{"compound": "tetragonal Zr2As", "space_group": "I4/mmm", "method": "r²SCAN+rVV10", "volume per atom [Å3/atom]": 19.5}
{"compound": "monoclinic Cu2BeSiS3Se", "space_group": "Cm", "method": "DFT-r2SCAN", "enthalpy of formation [eV/atom]": -0.66}